Calculated properties

With DFT-LDA, we obtain for ScTi3N4 (space group Pm-3m) (remark: doubtful) a N(E) within ~0.4 eV of E_F of 0.361 states/eV per atom.